{"formula": "LaAgSi2", "sg": "Cmcm, no. 63", "xc": "DFT-r2SCAN", "avg. Bader charge (La) [e]": 1.47, "avg. Bader charge (Ag) [e]": -0.32, "avg. Bader charge (Si) [e]": -0.57}
{"formula": "Ag6SF5", "sg": "C2/m, no. 12", "xc": "DFT-r2SCAN", "V/N [Å3/atom]": 15.0}
{"formula": "Na4LiBiO5", "sg": "C2/m", "xc": "DFT-r2SCAN", "first-neighbor distance r(Li–O) [Å]": 2.02, "first-neighbor distance r(Bi–O) [Å]": 2.08, "first-neighbor distance r(Na–O) [Å]": 2.29}
{"formula": "Rb2K3US6", "sg": "C2/m, no. 12", "xc": "r²SCAN+rVV10", "first-neighbor distance r(U–S) [Å]": 2.55, "first-neighbor distance r(K–S) [Å]": 3.08, "first-neighbor distance r(Rb–S) [Å]": 3.25}